Calculated properties

C2 Ge4 Si5 Sn1 in Cm, monoclinic (+1.6% axial strain in the [100] direction) was studied in DFT (LDA), where its DOS near EF (about ±0.4 eV) equals 0.066 states/eV per atom, its E(ε) − E(0) equals 2.084 meV per atom and its uniaxial normal stress (compression negative) equals 2.359 GPa.

Pb2CoMgO4 in P4/mmm was studied in DFT-r2SCAN (remark: doubtful: it includes the strain energy of another functional's geometry), where its formation energy per atom equals -1.15 eV atom⁻¹.

Within PET-OMat-S (machine-learned potential), Mn3 W1 Zn4 in P4/mmm, tetragonal is found to have a formation energy per atom of 0.17 eV atom⁻¹.

Hf1 Mo2 Se6 in P-3m1, trigonal was studied in DFT-PBE (remark: doubtful: it includes the strain energy of another functional's geometry), where its formation energy per atom equals -0.66 eV atom⁻¹.

Al1 Co1 F7 Tl2 in Imma, orthorhombic was studied in PBE+U, where its max. atomic spin moment ms equals 2.810 μ_B.

C1 Cr10 Ga3 Gd1 in Fmm2, orthorhombic was studied in PBE+U, where its a equals 11.98 Å, its unit-cell parameter b equals 12.14 Å and its c-axis length equals 11.32 Å.

Within rigid-ion Morse (force field), ordered Mg0.5Zn0.5O in R3m, rhombohedral ((0001) in-plane biaxial strain of +2%) is found to have an E(ε) − E(0) of 6.740 meV per atom and an avg. in-plane stress (+ = tension) of 4.465 GPa.

Within DFT-PBE, Hg3Zn2Se2Te3 in R3m (-2.4% uniaxial strain along [11-20]) is found to have an E(ε) − E(0) of 2.182 meV per atom and a uniaxial normal stress (compression negative) of -0.964 GPa.

L12 Ni3Fe in Pm-3m, cubic was studied in DFT-PBEsol, where its net spin moment equals 1.17 μ_B/atom. Measurements on it find a saturation moment per atom of 1.2 μB (Cu3Au type, ordered, approximate).

Within DFT-PBEsol, C1 Ge3 in P2/m, monoclinic (remark: doubtful: it includes the strain energy of another functional's geometry) is found to have a formation energy per atom of 0.53 eV atom⁻¹.

Within DFT-PBE, Sc4Mn2Pb5 in Ibam is found to have a volume per atom of 23.2 Å³ per atom.

C3 Hf3 O1 Zr1 in Pmmm, orthorhombic was studied in DFT-PBE, where its DOS near EF (about ±0.2 eV) equals 0.202 states/eV per atom.

Within SevenNet-l3i5 (machine-learned potential), Pd1 Ru1 Si2 in P2_1, monoclinic is found to have a formation energy per atom of -0.55 eV atom⁻¹.

N3 Sc2 Y1 in Immm, orthorhombic was studied in MACE-MPA-0 (machine-learned potential), where its Voigt–Reuss–Hill shear modulus equals 144.2 GPa, its VRH Young's modulus equals 344.6 GPa, its isotropic Poisson ratio (VRH) equals 0.195, its speed of sound (longitudinal, polycrystalline) equals 8.889 km s⁻¹, its transverse wave speed cT in a polycrystalline solid equals 5.474 km s⁻¹ and its elastic Debye temperature θD equals 770.7 K.

Within HSE06@PBE, Al2 Ga1 In1 O6 in P-6m2, hexagonal is found to have a calculated Eg (direct) of 3.652 eV.

Within DFT-PBE, AsNbO4 in P-4m2 is found to have a volume per atom of 11.4 Å³ per atom.

Within DFT-r2SCAN, As3 Ga2 In3 P2 in R3m, rhombohedral (at a pressure of 2 GPa) is found to have a volume per atom of 24.4 Å³ per atom.

Within MACE-MPA-0 (machine-learned potential), HfZrN2 in P3m1 is found to have a volume per atom of 12.0 Å³ per atom.

C4 Hf1 V3 in C2/m, monoclinic was studied in DFT-r2SCAN, where its volumetric mass density equals 8.018 g/cm³, its mean distance to the closest neighbouring atom equals 2.068 Å, its a equals 9.998 Å, its unit-cell parameter b equals 3.022 Å, its c-axis length equals 5.280 Å and its angle between the a and c axes of the conventional cell equals 99.93 °.

O4 Ti1 W1 in Imm2, orthorhombic (ε_biax = +3.6% in the (001) plane, all other strains zero) was studied in DFT-PBEsol, where its mean distance to the closest neighbouring atom equals 1.888 Å, its smallest first-neighbour distance of tungsten equals 1.850 Å and its maximum distance from W to its first-shell neighbors equals 2.072 Å.

Within HSE06@PBE, Li6SiMoO8 in Pm is found to have a calculated Eg (direct) of 4.680 eV.

ordered Hf0.25Zr0.75O2 in P1, triclinic was studied in DFT-PBEsol (remark: doubtful), where its orientationally averaged effective hole mass (harmonic average) equals 2.699 m₀.

Within PET-OMAD-S (machine-learned potential), ordered Ta0.5Nb0.5N in Amm2, orthorhombic (Amm2 chemical order, 58% hetero-pairs) is found to have a bulk elastic modulus of 307 GPa.

Cd1 O2 Sn1 in P4mm, tetragonal (at a pressure of 3 GPa) was studied in DFT (LDA), where its volume per atom equals 15.1 Å³ per atom.